Calculated properties

formula, case, method, remark, result
Si2* → 2 Si* on the Al-terminated (100) surface of RuAl, -, harmonic transition-state theory on optB88-vdW//rev-vdW-DF2, the same calculation in rev-vdW-DF2 missed its lab check on barriers, "200 °C forward rate constant, log10(k/s⁻¹) 4.6; 300 °C forward rate constant, log10(k/s⁻¹) 6.0; 400 °C forward rate constant, log10(k/s⁻¹) 6.9; 300 °C reverse rate constant per site at unit coverages, log10(k/s⁻¹) 6.5"
decomposition of adsorbed CCHCCHCO to adsorbed CHCCHC and adsorbed CO on the Ir(111) surface, -, harmonic transition-state theory on optB88-vdW//rev-vdW-DF2, the same calculation in rev-vdW-DF2 missed its lab check on barriers, "200 °C forward rate constant, log10(k/s⁻¹) 6.3; 300 °C forward rate constant, log10(k/s⁻¹) 7.6; 400 °C forward rate constant, log10(k/s⁻¹) 8.5; 300 °C reverse rate constant per site at unit coverages, log10(k/s⁻¹) 1.0"
CCHCH(C)O(ads) → CCHCHO(ads) + C(ads) on Ru(0001), -, harmonic transition-state theory on optB88-vdW//rev-vdW-DF2, the same calculation in rev-vdW-DF2 missed its lab check on barriers, "200 °C forward rate constant, log10(k/s⁻¹) 6.5; 300 °C forward rate constant, log10(k/s⁻¹) 7.7; 400 °C forward rate constant, log10(k/s⁻¹) 8.6; 300 °C reverse rate constant per site at unit coverages, log10(k/s⁻¹) -0.3"
bond scission of adsorbed SiClOCH3 that gives CH3O* and SiCl* on the Si-terminated (10-12) surface of NbSi2, -, harmonic transition-state theory on optB88-vdW//rev-vdW-DF2, "the same calculation in rev-vdW-DF2 missed its lab check on barriers; the barrier may be too low, as DFT didn't follow the whole path", "200 °C forward rate constant, log10(k/s⁻¹) 10.6; 300 °C forward rate constant, log10(k/s⁻¹) 10.9; 400 °C forward rate constant, log10(k/s⁻¹) 11.2; 300 °C reverse rate constant per site at unit coverages, log10(k/s⁻¹) 6.2"
reaction CH* → C* + H* on Al-terminated θ-CuAl2(001), -, harmonic transition-state theory on optB88-vdW//rev-vdW-DF2, the same calculation in rev-vdW-DF2 missed its lab check on barriers, "200 °C forward rate constant, log10(k/s⁻¹) -8.4; 300 °C forward rate constant, log10(k/s⁻¹) -4.6; 400 °C forward rate constant, log10(k/s⁻¹) -1.9; 300 °C reverse rate constant per site at unit coverages, log10(k/s⁻¹) 3.5"
the reaction CH2CH2OH* → CH2CHOH* + H* on W(110), -, harmonic transition-state theory on RPBE//rev-vdW-DF2, -, "200 °C forward rate constant, log10(k/s⁻¹) 8.9; 300 °C forward rate constant, log10(k/s⁻¹) 9.5; 400 °C forward rate constant, log10(k/s⁻¹) 10.0; 300 °C reverse rate constant per site at unit coverages, log10(k/s⁻¹) 4.5"
the reaction Hf(NH)I* → HfNI* + H* on Hf/N-terminated HfN(100), -, harmonic transition-state theory on r2SCAN+rVV10//rev-vdW-DF2, "the same calculation in rev-vdW-DF2 missed its lab check on barriers; the program warned about an electronic state; the barrier may be too low, as DFT didn't follow the whole path", "200 °C forward rate constant, log10(k/s⁻¹) 2.3; 300 °C forward rate constant, log10(k/s⁻¹) 4.1; 400 °C forward rate constant, log10(k/s⁻¹) 5.4; 300 °C reverse rate constant per site at unit coverages, log10(k/s⁻¹) 5.5"
MoO(NH)(OH)* dissociation to MoO(OH)* + NH* on β-Mo2N(001) (Mo/N termination), -, harmonic transition-state theory on r2SCAN+rVV10//rev-vdW-DF2, the same calculation in rev-vdW-DF2 missed its lab check on barriers, "200 °C forward rate constant, log10(k/s⁻¹) 3.7; 300 °C forward rate constant, log10(k/s⁻¹) 5.3; 400 °C forward rate constant, log10(k/s⁻¹) 6.4; 300 °C reverse rate constant per site at unit coverages, log10(k/s⁻¹) 1.5"
MoBr4* → MoBr3* + Br* on Mo(110) precovered with 8.0 N/nm², lateral cell area: 1.12 nm², harmonic transition-state theory on rev-vdW-DF2, "this method missed its lab check on clean surfaces' barriers; the layer rearranges into a higher form than its reference, and a lower one may exist; an adsorbed state may be short-lived; it may split as it lands; the saddle has no imaginary mode on a rigid slab", "200 °C forward rate constant, log10(k/s⁻¹) 7.7; 300 °C forward rate constant, log10(k/s⁻¹) 8.6; 400 °C forward rate constant, log10(k/s⁻¹) 9.2"
Cl transfer from ScCp2Cl* to AlCl2* to form ScCp2* and AlCl3* on Al/Sc-terminated Al3Sc(111), -, harmonic transition-state theory on RPBE//rev-vdW-DF2, -, "log10 of the site-normalized forward rate constant in s⁻¹ at unit coverages, 200 °C 5.6; log10 of the site-normalized forward rate constant in s⁻¹ at unit coverages, 300 °C 6.8; log10 of the site-normalized forward rate constant in s⁻¹ at unit coverages, 400 °C 7.7; 300 °C reverse rate constant per site at unit coverages, log10(k/s⁻¹) 12.8"
Cl* + SiH4* → HCl* + SiH3* on Ru/Si-terminated CsCl-type RuSi(110), -, harmonic transition-state theory on RPBE//rev-vdW-DF2, no saddle was found on the path, "log10 of the site-normalized forward rate constant in s⁻¹ at unit coverages, 200 °C 7.2; log10 of the site-normalized forward rate constant in s⁻¹ at unit coverages, 300 °C 8.5; log10 of the site-normalized forward rate constant in s⁻¹ at unit coverages, 400 °C 9.3; 300 °C reverse rate constant per site at unit coverages, log10(k/s⁻¹) 13.1"
the reaction SiHCH3* → SiCH3* + H* on Si-terminated TaSi2(10-12), -, harmonic transition-state theory on rev-vdW-DF2, this method missed its lab check on barriers; the surface itself rearranges, "200 °C forward rate constant, log10(k/s⁻¹) 12.3; 300 °C forward rate constant, log10(k/s⁻¹) 12.5; 400 °C forward rate constant, log10(k/s⁻¹) 12.6"
decomposition of SiHBr2* into SiBr2* and H* over Si/Ti-terminated TiSi2(131) in the C54 phase (lattice constants ordered a < b < c), -, harmonic transition-state theory on RPBE//rev-vdW-DF2, a reactant or product has no intact minimum, "200 °C forward rate constant, log10(k/s⁻¹) 6.9; 300 °C forward rate constant, log10(k/s⁻¹) 8.0; 400 °C forward rate constant, log10(k/s⁻¹) 8.7"
SiCl2CH3* → SiClCH3* + Cl* on the Si-terminated Mo3Si(110) surface, -, harmonic transition-state theory on r2SCAN+rVV10//rev-vdW-DF2, the same calculation in rev-vdW-DF2 missed its lab check on barriers, "200 °C forward rate constant, log10(k/s⁻¹) 9.5; 300 °C forward rate constant, log10(k/s⁻¹) 10.1; 400 °C forward rate constant, log10(k/s⁻¹) 10.5; 300 °C reverse rate constant per site at unit coverages, log10(k/s⁻¹) 10.0"
the reaction Al(CH3CH(CH2)CH3)2Cl* → Al(CH3CH(CH2)CH3)Cl* + CH3CH(CH2)CH3* on Al/Co-terminated CoAl(110), -, harmonic transition-state theory on rev-vdW-DF2, "this method missed its lab check on barriers; no saddle, as the path falls straight to the products", "200 °C forward rate constant, log10(k/s⁻¹) 12.2; 300 °C forward rate constant, log10(k/s⁻¹) 12.3; 400 °C forward rate constant, log10(k/s⁻¹) 12.4; 300 °C reverse rate constant per site at unit coverages, log10(k/s⁻¹) 8.3; log10 of the reactive sticking coefficient at 300 °C 0.0"
Ni(C2H5)Cl + H → NiCl + C2H6 reaction with all species adsorbed on Ni(111), -, harmonic transition-state theory on rev-vdW-DF2, "this method missed its lab check on barriers; the saddle is only one stage's, and another may be higher; DFT didn't follow the whole path", "log10 of the site-normalized forward rate constant in s⁻¹ at unit coverages, 200 °C 7.6; log10 of the site-normalized forward rate constant in s⁻¹ at unit coverages, 300 °C 8.6; log10 of the site-normalized forward rate constant in s⁻¹ at unit coverages, 400 °C 9.3; 300 °C reverse rate constant per site at unit coverages, log10(k/s⁻¹) 10.2"
the reaction cyclo[CH(SiI2)CHCHCHCH]* → (Cp)* + SiI2* on Si-terminated NiSi2(111), -, harmonic transition-state theory on r2SCAN+rVV10//rev-vdW-DF2, the same calculation in rev-vdW-DF2 missed its lab check on barriers; a reactant or product has no intact minimum, "200 °C forward rate constant, log10(k/s⁻¹) -3.2; 300 °C forward rate constant, log10(k/s⁻¹) -0.3; 400 °C forward rate constant, log10(k/s⁻¹) 1.8"
TaNBr* decomposition to TaBr* + N* on the N termination of ε-TaN(10-11), -, harmonic transition-state theory on rev-vdW-DF2, this method missed its lab check on barriers; the saddle has no imaginary mode on a rigid slab, "200 °C forward rate constant, log10(k/s⁻¹) -1.7; 300 °C forward rate constant, log10(k/s⁻¹) 0.9; 400 °C forward rate constant, log10(k/s⁻¹) 2.7; 300 °C reverse rate constant per site at unit coverages, log10(k/s⁻¹) 8.8"
decomposition step of surface-bound cyclic CCH2CH2CH(O)CHCH2CH2CH to cyclic CCH(O)CH2CH2CCHCH2CH2 plus adsorbed H on Rh(211), -, harmonic transition-state theory on r2SCAN+rVV10//rev-vdW-DF2, the same calculation in rev-vdW-DF2 missed its lab check on barriers; the slab's lower magnetic state isn't used, "200 °C forward rate constant, log10(k/s⁻¹) 12.1; 300 °C forward rate constant, log10(k/s⁻¹) 12.3; 400 °C forward rate constant, log10(k/s⁻¹) 12.5; 300 °C reverse rate constant per site at unit coverages, log10(k/s⁻¹) 6.5"
the reaction Al(CH3)3* + RhCl(PF3)2* → Al(CH3)3Cl* + Rh(PF3)2* on Al/Rh-terminated RhAl(110), -, harmonic transition-state theory on optB88-vdW//rev-vdW-DF2, "the same calculation in rev-vdW-DF2 missed its lab check on barriers; only an estimate, as no saddle converged", "log10 of the site-normalized forward rate constant in s⁻¹ at unit coverages, 200 °C 9.1; log10 of the site-normalized forward rate constant in s⁻¹ at unit coverages, 300 °C 9.5; log10 of the site-normalized forward rate constant in s⁻¹ at unit coverages, 400 °C 9.7"
"SiI2N(C(CH3)(NCH3))(CH3)* → Me-amd* + SiI2* on Si-terminated RhSi(011) (MnP-type, b < a < c)", "Me-amd: N,N'-dimethylacetamidinate", harmonic transition-state theory on r2SCAN+rVV10//rev-vdW-DF2, the same calculation in rev-vdW-DF2 missed its lab check on barriers, "200 °C forward rate constant, log10(k/s⁻¹) 5.2; 300 °C forward rate constant, log10(k/s⁻¹) 6.4; 400 °C forward rate constant, log10(k/s⁻¹) 7.3; 300 °C reverse rate constant per site at unit coverages, log10(k/s⁻¹) 3.6"
reaction Mo((CH3)3CN)(N(CH3)2)2* → Mo(N(CH3)2)2* + (CH3)3CN* on Si-terminated hexagonal MoSi2(10-11), -, harmonic transition-state theory on RPBE//rev-vdW-DF2, the saddle has no imaginary mode on a rigid slab, "200 °C forward rate constant, log10(k/s⁻¹) 8.3; 300 °C forward rate constant, log10(k/s⁻¹) 9.1; 400 °C forward rate constant, log10(k/s⁻¹) 9.6; 300 °C reverse rate constant per site at unit coverages, log10(k/s⁻¹) 2.4"
H2O* + Cl* → HCl* + OH* step on the (110) surface of CoSi2 with mixed Co/Si termination, -, harmonic transition-state theory on optB88-vdW//rev-vdW-DF2, the same calculation in rev-vdW-DF2 missed its lab check on barriers, "log10 of the site-normalized forward rate constant in s⁻¹ at unit coverages, 200 °C 9.4; log10 of the site-normalized forward rate constant in s⁻¹ at unit coverages, 300 °C 9.8; log10 of the site-normalized forward rate constant in s⁻¹ at unit coverages, 400 °C 10.1; 300 °C reverse rate constant per site at unit coverages, log10(k/s⁻¹) 11.3"
surface reaction Ir(CH2CHCH2)* → Ir(CH2CHCH)* + H* on the Si-terminated IrSi(011) surface (axes b < a < c), -, harmonic transition-state theory on RPBE//rev-vdW-DF2, "the barrier may be too low, as DFT didn't follow the whole path", "200 °C forward rate constant, log10(k/s⁻¹) -3.5; 300 °C forward rate constant, log10(k/s⁻¹) -0.7; 400 °C forward rate constant, log10(k/s⁻¹) 1.2; 300 °C reverse rate constant per site at unit coverages, log10(k/s⁻¹) 6.8"
Ti(NH2)Br3* → Ti(NH2)Br2* + Br* on N/Ti-terminated TiN(100), -, harmonic transition-state theory on r2SCAN+rVV10//rev-vdW-DF2, the same calculation in rev-vdW-DF2 missed its lab check on barriers, "200 °C forward rate constant, log10(k/s⁻¹) 2.7; 300 °C forward rate constant, log10(k/s⁻¹) 4.5; 400 °C forward rate constant, log10(k/s⁻¹) 5.8; 300 °C reverse rate constant per site at unit coverages, log10(k/s⁻¹) 11.3"
elementary step cyclo[CH(CH3)CH2CH2CH2CH2]* → cyclo[C(CH3)CH2CH2CH2CH2]* + H* over Si-terminated PtSi(011) (lattice parameters b < a < c), -, harmonic transition-state theory on r2SCAN+rVV10//rev-vdW-DF2, the same calculation in rev-vdW-DF2 missed its lab check on barriers; further bonds break past the saddle, "200 °C forward rate constant, log10(k/s⁻¹) 4.3; 300 °C forward rate constant, log10(k/s⁻¹) 5.7; 400 °C forward rate constant, log10(k/s⁻¹) 6.7; 300 °C reverse rate constant per site at unit coverages, log10(k/s⁻¹) -5.0; log10 of the reactive sticking coefficient at 300 °C -6.1"
reaction NiCp(NO)* + H* → Ni(NO)* + CpH* on Ni-terminated δ-Ni2Si(100) (axes b < a < c), -, harmonic transition-state theory on optB88-vdW//rev-vdW-DF2, "the same calculation in rev-vdW-DF2 missed its lab check on barriers; the saddle is only one stage's, and another may be higher; DFT didn't follow the whole path", "log10 of the site-normalized forward rate constant in s⁻¹ at unit coverages, 200 °C 6.1; log10 of the site-normalized forward rate constant in s⁻¹ at unit coverages, 300 °C 7.3; log10 of the site-normalized forward rate constant in s⁻¹ at unit coverages, 400 °C 8.1; 300 °C reverse rate constant per site at unit coverages, log10(k/s⁻¹) 6.2"
reaction SiH3OC(CH3)(CHC(CH3)(O))* → acac* + SiH3* on Sc/Si-terminated ScSi(010) (axes c < a < b), acac: acetylacetonate, harmonic transition-state theory on r2SCAN+rVV10//rev-vdW-DF2, "the same calculation in rev-vdW-DF2 missed its lab check on barriers; the program warned about an electronic state; a lower, chelated state may have been missed; it probably has a faster way to split", "200 °C forward rate constant, log10(k/s⁻¹) 10.4; 300 °C forward rate constant, log10(k/s⁻¹) 10.9; 400 °C forward rate constant, log10(k/s⁻¹) 11.3"
SiH2(CH3)2* → SiH(CH3)2* + H* on Cu(111), -, harmonic transition-state theory on rev-vdW-DF2, this method missed its lab check on barriers, "200 °C forward rate constant, log10(k/s⁻¹) 12.3; 300 °C forward rate constant, log10(k/s⁻¹) 12.4; 400 °C forward rate constant, log10(k/s⁻¹) 12.4; 300 °C reverse rate constant per site at unit coverages, log10(k/s⁻¹) 9.9; log10 of the reactive sticking coefficient at 300 °C -0.1"
PF2O* → PF2* + O* on Co(0001), -, harmonic transition-state theory on optB88-vdW//rev-vdW-DF2, the same calculation in rev-vdW-DF2 missed its lab check on barriers, "200 °C forward rate constant, log10(k/s⁻¹) 1.1; 300 °C forward rate constant, log10(k/s⁻¹) 3.1; 400 °C forward rate constant, log10(k/s⁻¹) 4.5; 300 °C reverse rate constant per site at unit coverages, log10(k/s⁻¹) 4.3"
AlF2I* → AlF2* + I* on the Al-terminated Al3Ta(110) surface, -, harmonic transition-state theory on optB88-vdW//rev-vdW-DF2, the same calculation in rev-vdW-DF2 missed its lab check on barriers, "200 °C forward rate constant, log10(k/s⁻¹) 6.7; 300 °C forward rate constant, log10(k/s⁻¹) 7.8; 400 °C forward rate constant, log10(k/s⁻¹) 8.6; 300 °C reverse rate constant per site at unit coverages, log10(k/s⁻¹) 11.7; log10 of the reactive sticking coefficient at 300 °C 0.0"